{"compound": "Na2PtCuAl4Ge2", "space_group": "I4/mmm", "method": "r²SCAN", "density ρ [g/cm³]": 5.16, "E_coh [eV per atom]": 3.81, "DOS at EF [per eV per atom]": 0.084}